Calculated properties

the gas-phase dissociative electron attachment e⁻ + Ti(OEt)3 → Ti(OEt)2⁻ + OEt by B2GP-PLYP-D3(BJ)//ωB97X-D3(BJ) (remark: not checked against measurements; spin-contaminated; a structure keeps a stray imaginary mode) -> thermodynamic threshold energy at 0 K 4.24 eV
diamond cubic Si (Fd-3m), interstitial Cd, net spin 1 μB at charge +1 and 0 μB at charge 0, in a metastable form at charge 0 by HSE06 (remark: one charge is never the lowest (negative U)) -> (0/+) donor level above the valence band 0.91 eV, (0/+) donor level below the conduction band 0.23 eV